First-principles data

| compound | symmetry | case | theory | remark | result |
|---|---|---|---|---|---|
| CuAu-ordered In0.5Ga0.5Sb | P-4m2 | - | r2SCAN+rVV10 | - | atomic volume 32 Å³ per atom |
| TiMoC | P3m1 | - | DFT-PBEsol | without LO-TO splitting | highest Γ-point phonon frequency 674 1/cm |
| löllingite-type ruthenium diarsenide | - | -2.25% biaxial strain parallel to (100) | HSE06@PBE | - | theoretical minimum direct band gap 1.301 eV |
| indium(III) nitride | - | -2.4% (0001) biaxial strain, out-of-plane dimension fixed | PET-OMat-S (machine-learned potential) | - | elastic strain energy 17.77 meV atom⁻¹; mean in-plane stress σ_∥ (positive = tensile) -7.739 GPa |